First-principles data

CCSD(T)//ωB97X-D3(BJ) gives e + Ru(NH2) → Ru+ + NH2- + e (ion-pair production, gas phase) (remark: not checked against measurements; an atom's spin-orbit lowering may be too small) a thermodynamic threshold (T = 0 K) of 9.14 eV. ωB97M-V//ωB97X-D3(BJ) predicts that the gas-phase dissociation WF2Cl4⁻ → WFCl4 + F⁻ (remark: not checked against measurements; far from the other functionals) has a dissociation energy at 0 K of 4.86 eV. ωB97M-V//r²SCAN+rVV10 gives the reaction O-H* + Hf(NMe2)4 → O-Hf(NMe2)3* + HNMe2 (Hf(NMe2)4 = tetrakis(dimethylamido)hafnium) at a full inhibitor layer of methanethiol (bound by MeSH + OH* → CH3S* + H2O; 3.3 per nm²) on amorphous HfO2 film surface with an areal OH density of 6.7/nm² (1.19 nm² periodic slab model) (remark: not checked against measurements; one patch of a glass that a learned potential made) an adsorbed-product state energy with respect to the isolated reactants of -2.00 eV and a reaction energy between isolated reactants and isolated products of -1.29 eV. r²SCAN ΔSCF on r²SCAN+rVV10 geometries predicts that a Hf atom (bonded to 10 C and 2 Cl, and to 2 Mo of the surface) of intact adsorbed HfCp2Cl2 on bare (110)-oriented molybdenum surface (adsorbed at an areal density of 0.89/nm²) (remark: its lab check passed, but had no case like this; its calibration, in a metal, may not carry over; at best metastable, as a reacted form is lower; less sure for a transition metal in a compound) has a binding energy of the Hf 4f7/2 photoemission line (zero at the Fermi level, calibrated using one measured line) of 16.36 eV. LAK + Boltzmann transport predicts that Mo/Si-terminated A15 Mo3Si(100) with one adsorbed C atom per cell (95 Å² surface cell) (remark: the same calculation in r2SCAN missed its lab check on pure metals) has a complement of the specularity parameter, 1 - p (0 for specular scattering) of 0.587, a (ρ_film − ρ_0)·t/2 for a thick film with two identical surfaces, averaged over current directions of 11.82 μΩ cm nm, a thick-film resistivity increase times thickness per surface for current along the lower-resistivity of two perpendicular in-plane axes of 11.81 μΩ cm nm, an excess resistivity–thickness product per surface of a thick film for transport along the more resistive of two orthogonal surface directions of 11.83 μΩ cm nm, a diffuse-scattering cross-section of a single defect of 46.5 Å² and an added resistivity × thickness versus the clean surface, scaled to one defect per nm² of 9.36 μΩ cm nm. scalar-relativistic r²SCAN predicts that an isolated pair of neutral Fe and Hg atoms (lowest electronic state found, the interaction energy over the bare nuclei's repulsion) (remark: not checked against measurements) has a ratio of the interatomic potential to the unscreened nuclear Coulomb repulsion at 0.8 Å of 0.0119, a ratio of the interatomic potential to the unscreened nuclear Coulomb repulsion at 0.9 Å of 0.00818, a ratio of the interatomic potential to the unscreened nuclear Coulomb repulsion at 1 Å of 0.00576, a ratio of the interatomic potential to the unscreened nuclear Coulomb repulsion at 1.1 Å of 0.00409, a ratio of the interatomic potential to the unscreened nuclear Coulomb repulsion at 1.2 Å of 0.00294 and a ratio of the interatomic potential to the unscreened nuclear Coulomb repulsion at 1.3 Å of 0.00212. r2SCAN predicts that an In atom (neighbours O at 2.09, 2.14, 2.15 and 2.23 Å; nearest metal In at 3.17 Å; 1.87 Å from the defect) with the most spin in its sphere at an O vacancy (charge +1; the missing O was bonded to 3 In; nearest metals In at 1.9 Å, In at 2.0 Å, In at 2.9 Å, In at 3.6 Å and In at 3.7 Å) in amorphous In2O3 (remark: a learned potential made the glass; it may ionize in a larger cell; this form is never the stable one in HSE06) has a s-channel spin population in the atom's projector augmented-wave sphere of 0.074 electrons, a p-orbital spin population in the atom's PAW sphere of 0.048 electrons and a d-projected spin population within the atomic PAW sphere of 0.006 electrons. PBEsol ΔSCF on r²SCAN+rVV10 geometries gives a C atom (bonded to 3 H and C) of intact adsorbed EtSH on hydroxylated anatase TiO2(001), with 4.7 terminal OH per nm² (coverage 0.78 per nm²) (remark: not checked against measurements; the real surface's full reconstruction is left out) a shift in carbon 1s binding energy from that of C bonded to 3 H and C in ethyl mercaptan vapor of -0.62 eV. DD-PBE0 gives a substitutional chlorine impurity (Cl_O) in an amorphous oxide of In and Ga in the atomic ratio 2:1 (fourfold O site in the pristine host with Ga at 1.90 Å and In at 2.14, 2.20 and 2.43 Å, E_F = E_C, ½Cl2 and ½O2 as references) (remark: a learned potential made the glass; not checked against measurements; one site in one model) an E_f (q = +1) of 2.67 eV. r²SCAN+rVV10//rev-vdW-DF2 gives the surface reaction cyclo[C(C(C)(CH3))CHCHC(CO)CHCH](a) → cyclo[C(C(C)(CH3))CHCHC(C)CHCH](a) + O(a) on the Ru(10-11) facet (remark: not checked against measurements) a reaction energy for separately adsorbed reactants and products of -0.46 eV. DD-r²SCAN gives the Co_Si defect in zinc-blende Si0.5Ge0.5 (chemically ordered alloy, most stable configuration at every charge state) (remark: not checked against measurements) a defect relaxation volume for q = 0 of -2.3 Å3, a minimum dE_f/dε over defect orientations for biaxial tensile strain in the (001) plane, charge state 0 of -25 meV/%, a maximum dE_f/dε over defect orientations for biaxial tensile strain in the (001) plane, charge state 0 of 99 meV/%, a strain sensitivity of the defect formation energy under [110] uniaxial tensile stress, signed minimum over orientations (q = 0) of -12 meV/% and a dE_f/dε for uniaxial stress ∥ [110] (ε > 0 in tension, q = 0, max. over orientations) of 48 meV/%. r²SCAN+rVV10 gives a gain peak (mostly the O-H stretch of weakly hydrogen-bonded OH bonded to Si; the higher in wavenumber of 2 such) in the infrared difference spectrum (after less before, reacting groups only, field normal to the surface, 20 cm-1 line width) of the step O-H* + HfBr4 → O-HfBr3* + HBr on α-cristobalite SiO2(101) surface with 4.9 single silanol groups per nm² (slab model with a cell area of 1.6 nm²) (remark: such values missed their lab check in r2SCAN+rVV10; the product may have lower forms) a harmonic frequency of 3756 cm⁻¹. r²SCAN+rVV10 predicts that Nb,N-codoped monoclinic Hf0.5Zr0.5O2 (P21/c) with Nb on 12.5% of cation sites and N on 6.25% of anion sites (fully relaxed Hf14Zr14Nb4O60N4 supercell, one special quasi-random structure) (remark: not checked against measurements) has an orientationally averaged ε_∞ of 5.18. PBEsol ΔSCF on HSE06 geometries predicts that a Hf atom (bonded to 5 O at 1.96 to 2.09 Å; 1.0 Å into the amorphous HfO2 from the interface) in a stack of amorphous HfO2 on amorphous Al2O3 (remark: atoms' shifts narrowly missed their lab check; one small model of the interface; the frozen core made Hf's shifts 21% too large in test molecules) has a core-level shift (CLS) of Hf 4f from its mean binding energy at interior sites of the amorphous HfO2 of 0.22 eV, an initial-state (IS) term of the Hf 4f core-level shift (CLS) with the mean line inside the amorphous HfO2 taken as zero of 0.01 eV and a final-state part of the Hf 4f CLS (vs. a-HfO2 interior mean) of 0.21 eV. transition-state theory on rev-vdW-DF2//r²SCAN+rVV10 gives the reaction RuCpEt(CO)2 → Ru(C5H5)(CO)2* + Et* (RuCpEt(CO)2 = dicarbonyl(cyclopentadienyl)(ethyl)ruthenium) on clean C54-TiSi2(001) surface (1.57 nm² supercell, gas pressure 10 Pa) (remark: this method missed its lab check on sticking probabilities; a higher saddle may lie on the way; includes a rearrangement of the surface; the adsorbed molecule has a nearly broken bond; the slab has a lower form; with estimated vibrations) a log10 of the rate constant from the adsorbed state in s⁻¹ at 250 °C of 1.6. r2SCAN predicts that an H atom (neighbours Ga at 1.57 Å (which has 3 O); nearest O at 2.46 and 2.60 Å) at an O vacancy holding one H (charge 0; as H on metal; the missing O was bonded to 2 In and 1 Ga; nearest metals Ga at 2.1 Å, Ga at 2.3 Å, In at 2.5 Å, In at 2.7 Å and In at 3.4 Å) in amorphous InGaZnO4 (remark: a learned potential made the glass; it may ionize in a larger cell; this form is never the stable one in HSE06) has a s-channel spin population in the atom's projector augmented-wave sphere of 0.005 electrons.